First-principles data

## Cs3KH4 in #221
LDA results
remark: doubtful: the cell and its end members may not have kept one structure
mixing enthalpy with respect to Fm-3m KH and Fm-3m CsH: 29.08 meV/atom